Within r²SCAN, In3 Ir2 Y3 (space group P-62m, #189) is found to have an elongation of the equilibrium crystal shape of 1, a flatness of the equilibrium crystal habit of 1.03, an area fraction of the dominant facet family in the Wulff shape of 44 %, an area-averaged γ of the equilibrium crystal shape (ECS) of 1.123 J m-2, a formation energy of a 5-nanometer particle of -0.539 eV atom⁻¹ and an equilibrium crystal shape (ECS) sphericity Ψ of 0.96.

cubic Laves phase HfW2 was studied in r²SCAN, where its elongation of the equilibrium crystal shape equals 1, its flatness of the equilibrium crystal habit equals 1, its area-averaged γ of the equilibrium crystal shape (ECS) equals 3.28 J m-2, its formation energy of a 5-nanometer particle equals 0.291 eV atom⁻¹ and its equilibrium crystal shape (ECS) sphericity Ψ equals 0.98.